PBE+D3(BJ) predicts that Ti2N2ClBr in Pmm2 (+0.75% biaxial strain in the (001) plane) has an a-axis length of 3.323 Å, a b lattice parameter of 3.958 Å, a lattice parameter c of 7.957 Å, a crystallographic density D_x of 3.794 g/cm^3, a mean NN distance of 2.178 Å and a shortest N nearest-neighbour distance of 2.003 Å.
GGA-PBEsol predicts that InGa3As4 in P-43m has an a-axis length of 5.767 Å, a crystallographic density D_x of 5.400 g/cm^3, a mean NN distance of 2.483 Å, a shortest As nearest-neighbour distance of 2.467 Å and a longest As–neighbour distance in the first coordination sphere of 2.592 Å.
GGA-PBE gives BaSrAl8 in Cmmm an a-axis length of 6.386 Å, a b lattice parameter of 11.29 Å, a lattice parameter c of 6.384 Å, a crystallographic density D_x of 3.180 g/cm^3, a mean NN distance of 2.837 Å and a shortest Sr nearest-neighbour distance of 3.458 Å.
r²SCAN predicts that ZrSnO4 in C2 (+1% biaxial strain in the (001) plane) has an a-axis length of 10.62 Å, a b lattice parameter of 5.788 Å, a lattice parameter c of 9.842 Å, a crystallographic density D_x of 3.013 g/cm^3, a mean NN distance of 1.944 Å and a shortest Zr nearest-neighbour distance of 1.953 Å.
GGA-PBEsol gives Co3NiSi4 in R3 (at 3 GPa) an a-axis length of 6.190 Å, a lattice parameter c of 7.617 Å, a crystallographic density D_x of 6.856 g/cm^3, a mean NN distance of 2.298 Å, a shortest Ni nearest-neighbour distance of 2.320 Å and a longest Ni–neighbour distance in the first coordination sphere of 2.698 Å.
GGA-PBEsol gives Mg2SnSiO6 in R3 (+3% uniaxial strain along [0001]) an a-axis length of 5.021 Å, a lattice parameter c of 14.03 Å, a crystallographic density D_x of 4.737 g/cm^3, a mean NN distance of 1.890 Å, a shortest Sn nearest-neighbour distance of 2.027 Å and a longest Sn–neighbour distance in the first coordination sphere of 2.115 Å.
r²SCAN gives cubic potassium chlorostannate an a-axis length of 10.02 Å, a crystallographic density D_x of 2.704 g/cm^3 and a mean NN distance of 2.687 Å. Measurements on it find a = 9.99 Å (K2PtCl6 type (J1_1)) and a density of 2.71 g/cm³ (cubic).
GGA-PBE predicts that Hf9Mn6CoIn14 in Fm-3m has an a-axis length of 13.40 Å.
GGA-PBE gives Ni2AgSn in Fm-3m an a-axis length of 6.192 Å, a crystallographic density D_x of 9.623 g/cm^3, a mean NN distance of 2.681 Å, a shortest Sn nearest-neighbour distance of 2.681 Å and a longest Sn–neighbour distance in the first coordination sphere of 2.681 Å.
GGA-PBEsol gives Zn4GeSiO8 in I-4 an a-axis length of 7.085 Å, a lattice parameter c of 6.541 Å, a crystallographic density D_x of 4.958 g/cm^3, a mean NN distance of 1.778 Å, a shortest Ge nearest-neighbour distance of 1.762 Å and a longest Ge–neighbour distance in the first coordination sphere of 1.762 Å.
GGA-PBEsol gives GaAl3N4 in P3m1 (+0.8% uniaxial strain along [0001]) an a-axis length of 3.125 Å, a lattice parameter c of 10.16 Å, a crystallographic density D_x of 3.994 g/cm^3, a mean NN distance of 1.905 Å, a shortest Ga nearest-neighbour distance of 1.927 Å and a longest Ga–neighbour distance in the first coordination sphere of 1.971 Å.
GGA-PBEsol gives SnSi5C3Ge3 in Pm an a-axis length of 6.769 Å, a b lattice parameter of 3.171 Å, a lattice parameter c of 8.462 Å, a crystallographic density D_x of 4.692 g/cm^3, a mean NN distance of 2.077 Å and a β (conventional cell) of 91.22 deg.